DFT results

PbMgS2 in C2/m was studied in rVV10 (remark: doubtful: it relaxed to a cell whose proportions differ from the given one's by over 8%), where its formation energy equals -1.09 eV per atom.

Within GGA-PBEsol, trigonal In₂AlP₂Bi in No. 164 is found to have a density of states within about 0.2 eV of the Fermi level of 0.348 states/eV per atom.

Within CAM-B3LYP, orthorhombic LaAlTa₂O₈ in No. 44 is found to have a computed band gap of 7.62 eV.

Within GFN1-xTB (tight binding), monoclinic ordered PbS₀.₂₅Se₀.₅Te₀.₂₅ in No. 10 (under biaxial strain of -0.8% in the (001) plane) is found to have an energy relative to the unstrained cell of 0.857 meV/atom and a mean in-plane stress, positive in tension of -0.670 GPa.

TlTeH in P-1 (+1.6% biaxial strain in the (100) plane) was studied in DFT-LDA (remark: doubtful: the result may have an error that comes from the set-up or the analysis), where its lowest optical phonon at the zone centre (negative if imaginary) equals -179.6 cm⁻¹.

Within rVV10, monoclinic GaBrI₂ in No. 12 is found to have an electron effective mass of 0.41 electron masses.

Within rVV10, hexagonal HfVSe₂Te₂ in No. 187 is found to have a formation energy of -0.52 eV per atom.

antiperovskite Sr₃SnO in No. 221 was studied in SevenNet-l3i5 (machine-learned potential) (remark: without LO-TO splitting), where its highest zone-center phonon equals 220 cm⁻¹.

orthorhombic Al₃As₂Sb in No. 44 (under biaxial strain of +1.5% in the (010) plane) was studied in GGA-PBEsol (remark: without LO-TO splitting), where its highest zone-center phonon equals 343 cm⁻¹.

monoclinic Co₂SbAsS₂ in No. 4 was studied in rev-vdW-DF2, where its volume equals 15.4 Å³ per atom.

tetragonal BeZnTe₂ in No. 115 was studied in r²SCAN, where its formation energy equals -0.50 eV per atom.

Within GGA-PBEsol, cubic Mn₃Si in No. 225 (remark: doubtful) is found to have a formation energy of -0.38 eV per atom. In experiments on Mn3Si (Fm-3m), the formation enthalpy is -0.356 eV/atom (298 K).

orthorhombic Ti₂AgAl₃ in No. 65 was studied in vdW-DF3-opt1, where its formation energy equals -0.36 eV per atom.

tetragonal Ni₂AuCu₃ in No. 123 was studied in r²SCAN, where its formation energy equals 0.07 eV per atom.

orthorhombic SrF₂ in No. 62 was studied in PET-OMAD-S (machine-learned potential), where its shear modulus (Hill average) equals 24.87 GPa, its Young's modulus (Hill average) equals 66.49 GPa, its Poisson's ratio (Hill average) equals 0.337, its longitudinal speed of sound in a polycrystal equals 4.588 km/s, its transverse speed of sound in a polycrystal equals 2.275 km/s and its elastic Debye temperature equals 311.9 K. In experiments on SrF2 (cubic, Fm-3m), the shear modulus is 35 GPa (293 K, polycrystal average from single-crystal data) and the Young's modulus is 90 GPa (polycrystal, 293 K, isotropic average from single-crystal data). In experiments on SrF2 (fluorite, Fm-3m), the Poisson's ratio is 0.289 (300 K, Hill average of single-crystal constants, ultrasonic pulse), the longitudinal speed of sound is 5.21 km/s (polycrystal), the transverse speed of sound is 2.84 km/s (polycrystal) and the Debye temperature is 382 K (low-temperature limit).

CaTlI3 in P21/m was studied in DD-RSH-CAM, where its computed band gap equals 4.68 eV.